r²SCAN ΔSCF gives a hydroxyl's O at interstitial H (charge -1; with two electrons trapped on metals) in InGaZnO4 in a low-density amorphous state at 5.24 g/cm³ (remark: a learned potential made the glass; without the cell's charged background, about 0.2 eV higher per unit of positive charge; some sites may ionize in a larger cell; some sites aren't minima in HSE06; most sites include a lasting rearrangement of the glass; most sites are probably less stable than at charge +1) a mean O 1s binding-energy shift of the 6 sites coordinated by 1 In and 1 Ga, referenced to the mean for O in the defect-free film of 0.96 eV, a mean O 1s binding-energy shift of the 6 sites coordinated by 1 In and 1 Zn, referenced to the mean for O in the defect-free film of 0.68 eV and a mean O 1s binding-energy shift of the 3 sites coordinated by 1 In and 2 Zn, referenced to the mean for O in the defect-free film of 1.13 eV.